compound & space group & functional & remark & enthalpy of formation [eV per atom] \\
\hline
VW$_3$Rh$_8$ & #12 & r2SCAN meta-GGA & - & -0.20 \\
ordered In$_{0.8}$Ga$_{0.2}$N & #44 & r2SCAN+SOC & - & -0.17 \\
CsAsS$_3$ & #71 & AM05 & doubtful: it includes the strain energy of another functional's geometry & -0.47 \\
ordered AgCl$_{0.5}$Br$_{0.5}$ & #122 & r2SCAN meta-GGA & - & -0.54 \\
HgGaTeI & #156 & rVV10 & - & -0.40 \\
Y$_2$AlCo$_3$ & #166 & r2SCAN meta-GGA & - & -0.16 \\
Ti$_6$In$_2$N & #164 & r2SCAN meta-GGA & - & -0.66 \\
La$_3$PSe$_2$ & #71 & DFT (PBEsol) & - & -1.93 \\
SrAl$_2$As$_2$ & #194 & DFT (PBEsol) & - & -0.65 \\
In$_6$Ga$_2$Bi & #12 & HSE06 hybrid DFT & doubtful: it includes the strain energy of another functional's geometry & 0.05 \\
V$_2$W$_3$Sn & #65 & DFT-LDA & doubtful: it includes the strain energy of another functional's geometry & 0.25 \\
ZrNiSi & #186 & SevenNet-l3i5 (machine-learned potential) & doubtful: it relaxed to a cell whose proportions differ from the given one's by over 8% & -0.87 \\
Pt$_3$Sb$_2$ & #72 & PET-MAD-S 1.6 (machine-learned potential) & - & -0.36 \\
LiAg$_4$Zn$_4$ & #139 & HSE06 hybrid DFT & - & -0.10 \\
ZrV$_2$Ga$_4$ & #139 & DFT (PBEsol) & - & -0.46 \\
Y6SiSe3S2 & C2/m & DFT-LDA & doubtful: it includes the strain energy of another functional's geometry & -1.96 \\